| Crystal | Symmetry | System | Theory | Result |
|---|---|---|---|---|
| Sr2TiMoO6 | I4/m | - | DFT (LDA) | density of states within about 0.2 eV of the Fermi level 0.303 states/eV per atom; largest spin moment on one atom 0.000 μB |
| strontium aluminum tantalate | P4/mmm | +2% isotropic strain within the (001) plane | DFT-PBEsol | calculated smallest direct gap 1.560 eV |